Calculations on neutral V(Ge) (site 2 of 7) in tin germanide (SnGe₁₃) (Imm2) (28-atom cell) with GFN1-xTB (tight binding) yield a DOS within ~0.4 eV of EF of 0.259 states/eV per atom.
Calculations on RuIr3 (R-3m) with PBEsol yield an average volume per atom of 13.9 Å³/atom.
With HSE06, we obtain for α-cristobalite BeF₂ a ΔEf of -3.42 eV/atom. In the lab, BeF2 (phase not stated) shows a formation enthalpy of -3.548 eV/atom (298 K).
With r2SCAN, we obtain for the (112̄0) facet of AlBAs₂ (R3m) (3.7 Å film) a mean nearest-neighbor separation of 2.141 Å, a film thickness (nucleus to nucleus) of 2.703 Å and a closest atom–atom distance of 1.961 Å.
With r2SCAN, we obtain for the (112̄0) facet of francium chromium selenide (FrCrSe₂) (R3̄m) (5.8 Å film) a net magnetization of 0.75 μ_B/atom.
With HISS, we obtain for the (1 1 0) facet of Fe-Co-Ni compound FeCoNi₃ (I4mm) (3.5 Å film) (remark: doubtful: the cells may be in different spin or electronic states, so their differences needn't come from the stated change) a DOS within ~0.2 eV of EF of 0.122 states/eV per atom, a spin polarisation near the Fermi level of 76.61 % and a highest spin magnetic moment among all atomic sites of 3.402 μB.
With r2SCAN+SOC, we obtain for neutral V(W) (site 3 of 7) in Ta-Nb-W compound Ta₄NbW₁₁ (P4̄m2) (32-atom cell) a DOS within ~0.4 eV of EF of 0.553 states/eV per atom.
With PBEsol, we obtain for neutral Hᵢ in Au-Cu-Sn compound AuCu₅Sn₄ (P1) (30-atom cell, from the pure elements) a defect formation enthalpy ΔHf of 0.41 eV.